Calculated properties

According to HSE06 ΔSCF on r²SCAN+rVV10 geometries, a Si atom (in SiH3; bonded to 3 H, and to 3 O of the surface) of the adsorbed product of the step O-H* + SiH3(NiPr2) → O-SiH3* + HNiPr2 on chlorinated α-Al2O3(0001), with 5.1 terminal Cl and 5.1 bridging OH per nm² (coverage 0.73 per nm²) (remark: not checked against measurements; the product may have lower forms) has a Si 2p3/2 CLS (reference: Si bonded to 3 H and N in SiH3(NiPr2) gas) of 2.04 eV. According to r²SCAN ΔSCF on r²SCAN+rVV10 geometries, a Si atom (bonded to 4 F, and to N of the surface) of intact adsorbed SiF4 on adsorbate-free β-Si3N4(0001) (adsorbed at an areal density of 0.67/nm²) (remark: not checked against measurements; the surface is metastable, as it has a lower form; partly dissociated, with a bond stretched by over 18%; at best metastable, as a reacted form is lower) has a Si 2p3/2 CLS relative to Si coordinated to 4 F in an isolated SiF4 molecule of -1.00 eV, a Si 2p3/2 CLS in the initial-state approximation, relative to Si bonded to 4 F in an isolated SiF4 molecule of 1.39 eV and a final-state effect on the Si 2p3/2 core-electron binding energy shift from Si bonded to 4 F in gaseous SiF4 of -2.39 eV. At the PBEsol ΔSCF on r²SCAN+rVV10 geometries level, a Si atom (in ClH2Si; bonded to 2 H and Cl, and to O of the surface) of the adsorbed product of the step O-H* + SiH2Cl2 → O-SiH2Cl* + HCl on TiO2(001) (anatase, hydroxylated, terminal OH at 4.7 nm⁻²) (adsorbed at an areal density of 0.78/nm²) (remark: not checked against measurements; the real surface's full reconstruction is left out; the product may have lower forms) shows a Si 2p3/2 XPS chemical shift vs. Si bonded to 2 H and 2 Cl in SiH2Cl2 vapor of -1.56 eV. According to HSE06 ΔSCF on r²SCAN+rVV10 geometries, a Si atom (bonded to 4 C) of intact adsorbed SiMe4 on clean m-HfO2(001) (adsorbed at an areal density of 0.95/nm²) (remark: not checked against measurements; the surface is metastable, as it has a lower form) has a core-level Si 2p3/2 binding-energy shift (relative to Si bonded to 4 C in gaseous SiMe4) of 0.04 eV. At the r²SCAN ΔSCF on r²SCAN+rVV10 geometries level, a Si atom (in H8NSi3; bonded to 3 H and N; one of 2 alike) of reacted trisilylamine (split into FH8NSi3 (with F from the slab, with no bond to the surface) and H (on Si)) on F/Si(100)-(2×1) (1 ML, one F per dimer atom) (adsorbed at an areal density of 0.85/nm²) (remark: not checked against measurements; other products may be lower) shows a Si 2p3/2 CLS (reference: Si bonded to 3 H and N in SiH3(NSi2H6) gas) of -0.31 eV, an initial-state component of the Si 2p3/2 core-level binding energy shift, referenced to Si bonded to 3 H and N in isolated gas-phase SiH3(NSi2H6) of 0.84 eV and a screening (final-state) component of the Si 2p3/2 XPS shift relative to Si bonded to 3 H and N in free SiH3(NSi2H6) molecules of -1.15 eV. According to r²SCAN ΔSCF on r²SCAN+rVV10 geometries, a Si atom (in C4H12NSi; bonded to 2 H and N, and to O of the surface) of the adsorbed product of the step O-H* + SiH2(NEt2)2 → O-SiH2(NEt2)* + HNEt2 on hydroxylated wurtzite ZnO(10-10), with 3.0 terminal OH, 3.0 bridging OH and 3.0 H2O per nm² (coverage 0.75 per nm²) (remark: not checked against measurements; the product may have lower forms) has a shift in Si 2p3/2 binding energy from Si bonded to 2 H and 2 N in gas-phase SiH2(NEt2)2 of -0.67 eV, an initial-state part of the Si 2p3/2 shift (relative to Si bonded to 2 H and 2 N in gaseous SiH2(NEt2)2) of 0.11 eV and a final-state (screening) part of the Si 2p3/2 shift (relative to Si bonded to 2 H and 2 N in gaseous SiH2(NEt2)2) of -0.78 eV.